First-principles data

Crystal  Symmetry  Case  Theory  Calculated band gap [eV]
Mg2Si2PAs3  No. 1  -  MGGAC  1.98
Pb2ZrSnO6  No. 146  -  BEEF-vdW  2.85
Cs2LiCdF6  Fm-3m  -  MS0  0.00
LuAgSn  P63mc  (10-10) surface, 8.0 Å film  hybrid DFT (HSE06)  0.00